Simulation summary

Calculations on a single copper atom substituted into the ruthenium lattice 4.4 Å beneath the (10-11) face with rev-vdW-DF2 yield a vertical offset of Cu above the highest atoms of the clean substrate of -4.37 angstrom, an off-center displacement of Cu of 0.00 angstrom, a shortest Cu–Ru distance of 2.65 angstrom, a q_Bader(Cu) of 0.07 e and a maximum host-atom displacement of 0.05 angstrom.